Computed values

Within r²SCAN+rVV10, orthorhombic Ta3N5(110) grown on orthorhombic BiTaO4(010) is found to have a separation work of 0.85 J m-2, a smallest cross-interface atomic separation of 1.94 Å and an interface dipole of 1.75 eV.